According to DFT-HSE06, Se(O) in m-ZrO2 (charge -1, spin 1/2, on the O site with 3 Zr at a mean 2.09 Å, about C1 symmetry, nucleus: Zr with 6 O at 2.14 to 2.27 Å and 1 Se at 2.49 Å, with the most spin) (remark: hardly checked against measurements for such a metal; the orbital term is left out, and may be large; the isotropic part lacks core polarization) has an axial hyperfine parameter b of ⁹¹Zr (defined by A∥ = a + 2b) of 10.3 MHz.